Calculated properties

Within LAK with a full core hole on r²SCAN geometries, an O atom (neighbours In at 2.06 Å (which has 6 O), In at 2.07 Å (5 O), In at 2.09 Å (5 O)) in amorphous InGaZnO4 quenched at 3 K/ps (no defects, quench #2, broadening = 1 eV, energy calibrated to expt. ZnO peak) (remark: not checked against measurements; a learned potential made the glass) is found to have a maximum cross-section σ_max of the 1st of 5 O K-edge absorption peaks of 0.69 Mb, a maximum cross-section σ_max of O K-edge absorption peak 2 of 5 of 0.84 Mb, an oxygen K-edge X-ray absorption cross section at peak 3 of 5 of 0.88 Mb, an O K-edge NEXAFS peak height (absolute cross section, 4th of 5 peaks) of 0.45 Mb and an O K-edge NEXAFS peak height (absolute cross section, 5th of 5 peaks) of 0.37 Mb.

Within transition-state theory on r²SCAN+rVV10, the etch step (*O)SiF3 + SF4(g) → *OSF3 + SiF4(g) (SF4 breaking the last Si-O back bond; once the site has reacted with 2 HF) on amorphous SiO2 with 4.1 OH per nm² (at the Si that starts bonded to F at 1.56, F at 1.57, F at 1.57 and O at 1.60 Å, whose 1.60 Å bond breaks, 1.45 nm² cell) (remark: this method missed its lab check on barriers; one patch of a glass that a learned potential made; one site of one small amorphous model; the products lie above the transition state; the surface is metastable, as it has a lower form) is found to have a log10 of the forward rate per vacant site (s⁻¹) from the gas at a reactant partial pressure of 1 Torr and 25 °C of -1.1, a log10 of the forward rate per vacant site (s⁻¹) from the gas at a reactant partial pressure of 1 Torr and 250 °C of -0.6, a log10 of the forward rate per vacant site (s⁻¹) from the gas at a reactant partial pressure of 1 Torr and 600 °C of -0.1, a log10 of the forward rate constant (s⁻¹) at 25 °C, starting from the adsorbed reactant of 2.5, a log10 of the forward rate constant (s⁻¹) at 250 °C, starting from the adsorbed reactant of 6.2 and a log10 of the forward rate constant (s⁻¹) at 600 °C, starting from the adsorbed reactant of 8.1.